DFT results

DFT (LDA) gives Pd2NiZn (Fm-3m, cubic) an electronic DOS in a window of about ±0.4 eV centered on the Fermi energy of 1.468 states/eV per atom, a spin polarization near E_F of -21.17 % and a largest local spin magnetic moment μ_spin of 0.245 Bohr magnetons.
r2SCAN+rVV10 gives a sodium atom occupying a silicon lattice site (Na(Si)) in Heusler MnCo2Si (1 in 8) an energy of substitution of 5.39 eV.